Calculated properties

Calculations on Zr4RhC2 (Cmcm) with r²SCAN yield a volume per atom of 16.2 Å³/atom.

With r2SCAN+rVV10, we obtain for ordered TaSe1.5S0.5 (P-6m2) a volume per atom of 21.7 Å³/atom.